At the r2SCAN level, NiPtAu2Ag4 [#6] (biaxially strained by -3% in the (001) plane) shows a unit-cell edge length a of 4.717 Å, a b of 2.772 Å, a c-axis length of 9.757 Å, a density ρ of 14.29 g/cc, a mean nearest-neighbor separation of 2.728 Å and a shortest Au nearest-neighbour distance of 2.724 Å.